First-principles data

indium titanium nitride (In2Ti5N3) [No. 166]
functional: r²SCAN
average volume per atom: 13.3 Å3/atom

CdAlAsSe [No. 160]
functional: r²SCAN
average volume per atom: 25.3 Å3/atom

Pt-Cu compound Pt2Cu3 [No. 166]
functional: r²SCAN
average volume per atom: 13.2 Å3/atom

sodium gallium telluride (NaGaTe2) [No. 140]
functional: r²SCAN
average volume per atom: 29.1 Å3/atom